Simulation summary

r2SCAN+rVV10 predicts that the fluorinated MgO(111) surface, 13.1 bridge-bonded F per nm², carrying 8.7 adsorbed HF per nm² (0.92 nm² supercell) (remark: a rebuilt layer, which a real surface needn't reach; from a provisional projection) has a mean ICOHP of the intact back bonds to F, O before the modification (lifted surface Mg bonded to 1 F of the added atoms) of -1.31 eV and a mean ICOHP of the intact back bonds to F, O after the modification (lifted surface Mg bonded to 1 F of the added atoms) of -1.29 eV.